DFT results

With mBEEF, we obtain for CsRb₂WO₃F₃ (R3) a mixing enthalpy with respect to R3 Rb₃WO₃F₃ and R3 Cs₃WO₃F₃ of -6.380 meV/atom.